{"formula": "Rb2CaCl2Br2", "sg": "I4/mmm", "xc": "SevenNet-l3i5 (machine-learned potential)", "ΔEf [eV per atom]": -2.12}
{"formula": "Ti₄CuAl", "sg": "P4/mmm", "case": "under biaxial strain of +1.5% in the (110) plane, other dimensions fixed", "xc": "vdW-DF3-opt1", "density of states within about 0.2 eV of the Fermi energy [states/eV per atom]": 0.938}
{"formula": "Co₃Ni₃Pd₂", "sg": "Pmmm", "xc": "r²SCAN", "net magnetization [μ_B/atom]": 1.09}
{"formula": "Li₇Mg₅Ni₄Ag₂", "sg": "Cm", "case": "-1% (001) biaxial strain", "xc": "HSE06", "density of states within about 0.4 eV of the Fermi energy [states/eV per atom]": 0.314}
{"formula": "Sr2MgO2I2", "sg": "C2/m", "xc": "MACE-MPA-0 (machine-learned potential)", "ΔEf [eV per atom]": -2.32}
{"formula": "Hf₂NbVO₈F₂", "sg": "Cm", "xc": "HSE06", "calculated electronic band gap [eV]": 4.76}
{"formula": "InSb3S3Te3", "sg": "Pm", "case": "on the lattice of BiSb3S3Te3", "xc": "HSE06+D3(BJ)", "calculated electronic band gap [eV]": 0.58}
{"formula": "Pb₂NbTaO₆", "sg": "P4/mmm", "xc": "HSE06", "density of states within about 0.2 eV of the Fermi energy [states/eV per atom]": 0.278}
{"formula": "Fe4CoSn4", "sg": "I4/m", "xc": "MACE-MPA-0 (machine-learned potential)", "Hill-averaged shear modulus GH [GPa]": 16.43, "E_VRH [GPa]": 44.94, "elastic modulus C11 [GPa]": 73.37, "elastic modulus C12 [GPa]": 53.70, "elastic modulus C13 [GPa]": 49.27, "elastic modulus C33 [GPa]": 62.03}
{"formula": "SrPt₄Bi₆", "sg": "C2/c", "xc": "GGA-PBEsol", "calculated electronic band gap [eV]": 0.00}
{"formula": "Fe₄CoNi₁₅", "sg": "P4/mmm", "case": "at p = 3 GPa", "xc": "r²SCAN+rVV10", "density of states within about 0.4 eV of the Fermi energy [states/eV per atom]": 0.707, "spin polarization ratio near the Fermi energy [%]": -59.68, "maximum local spin moment [μ_B]": 3.197}
{"formula": "C5H12Cl2N2Pd", "sg": "P212121", "case": "at 3 GPa", "xc": "rVV10", "remark": "doubtful", "harmonic mean of the directional hole effective masses [mₑ]": 3.909}